Simulation summary

According to SevenNet-0 (machine-learned potential), the (010) surface of ThZrTiO6 (Cm) (5.8 Å film) has a surface formation energy of 0.85 J/m².
According to HSE06, SrYCuSe3 (P21/m) has a volume per atom of 25.5 A^3/atom.
According to r2SCAN+rVV10, the (110) Cd2SeTe surface (Pmc21) (slab thickness = 11.5 Å) has a calculated smallest valence-to-conduction band gap at the same k-point of 1.556 eV.
According to PBEsol, a neutral nickel-on-platinum antisite defect (site 2 of 2) in Ni12Pt2FeMn (P4/mmm) (calculated in a cell of 32 atoms) has an average displacement of first-nearest-neighbor atoms away from the defect site of -0.048 Å and a displacement d_max of the most displaced host atom of 0.052 Å.
At the HISS+SOC level, the (11-20) TlMgCsCl6 surface (P312) (slab thickness = 13.3 Å) shows a CBM depth below vacuum of 4.81 eV.
According to HSE06, CdSiP2 (I-42d) (remark: doubtful: it includes the strain energy of another functional's geometry) has an enthalpy of formation of -0.28 eV per atom. Experiment gives it a formation enthalpy of -108.8 kJ/mol.
According to HSE06, a neutral nickel vacancy (next to 2 In, 6 Ni and 3 Sb) in BiIn2Ni6Sb (P-6m2) (30-atom cell, chemical potentials of the pure elements) (remark: doubtful: it includes the strain energy of another functional's geometry) has a formation enthalpy of 0.09 eV.
At the r2SCAN+rVV10 level, a neutral Pb-on-Na antisite (site 2 of 2) in Na2PbCdCl6 (R3) (30-atom cell) shows a calculated largest eigenvalue gap in the neighborhood of the Fermi level of 3.641 eV and a calculated ε(lowest unoccupied) − ε(highest occupied) of 0.000 eV.